r2SCAN (on a learned potential's structures, which DFT didn't relax again where its forces were small, with any size correction from that potential's own relaxations) predicts that KBa2Al2F11 (space group I4/mmm) has a diffusion barrier of interstitial helium along the most favourable path of 0.5 eV.